HNMe2 adsorbed on fluorinated monoclinic HfO2(-111), with 18.3 F per nm², molecular adsorbate, areal density 0.76 nm⁻² by r2SCAN+rVV10 (remark: the surface is metastable, as it has a lower form; a bond of the surface opens) => closest bonding distance of adsorbate N to surface Hf 2.47 Å, largest adsorption-induced change in C-N bond length 0.036 Å, largest adsorption-induced change in C-H bond length -0.010 Å